rock-salt AgCl, (001)-oriented surface, 11.2 Å slab by r2SCAN -> E_vac − E_VBM 5.82 eV [experiment: AgCl (Fm-3m): ionisation energy = 6 eV (photoemission threshold)]
SnSiO4 [Cmmm], (010) surface, 6.4 Å film by WC -> E_vac − E_VBM 7.64 eV
gamma-InSe, atomically thin sheet, 3 ML by PBE+D3(BJ) -> E_vac − E_VBM 5.48 eV
orthorhombic BaCl2 [Pnma], (001) surface, 4.7 Å film by PBEsol+D3 -> E_vac − E_VBM 7.97 eV
In₆TeSSe₄ [Cm, no. 8], atomically thin sheet, 1-layer by PBEsol+D3(BJ) (remark: doubtful) -> E_vac − E_VBM 5.33 eV
rutile GeO2 [P42/mnm], (100) surface, 8.9 Å film by WC -> E_vac − E_VBM 8.37 eV
Ga₅As₂Sb₃ [R3m, no. 160], (112̄0)-oriented surface, 4.3 Å slab by PBEsol -> E_vac − E_VBM 4.95 eV
Ga3Al2P5 [R3m], (11-20) surface, 3.9 Å film by HSE06+D3(BJ) -> E_vac − E_VBM 6.28 eV
ScN, (001) film, about 9 Å thick by PBE -> E_vac − E_VBM 3.52 eV
anatase TiO₂, (110)-oriented surface, 6.7 Å slab by HSEsol -> E_vac − E_VBM 7.57 eV [experiment: TiO2 (anatase, I41/amd): ionisation energy = 7.3 eV (valence band maximum relative to vacuum)]
Sn2Pt2S7Se [Cm], sheet, 2 layers by optB88-vdW (remark: doubtful) -> E_vac − E_VBM 6.54 eV
lead mercury telluride (PbHgTe₂) [R3m, no. 160], atomically thin sheet, 3 ML by optB86b-vdW (remark: doubtful) -> E_vac − E_VBM 5.07 eV
M'-YTaO4 [P2/c], (010) surface, 16.6 Å film by LDA -> E_vac − E_VBM 7.74 eV
BN [Fmm2], sheet, 4 layers by PBE -> E_vac − E_VBM 5.69 eV
yttrium scandium nitride (YScN₂), film, in (110) orientation,, slab thickness ca. 10 Å, Miller indices {100} in the underlying cubic lattice, In substitution at the outermost Y positions by PBE -> E_vac − E_VBM 4.20 eV
LiBeBO3 [P-1], (010) surface, 11.9 Å film by HSE06@PBE -> E_vac − E_VBM 7.47 eV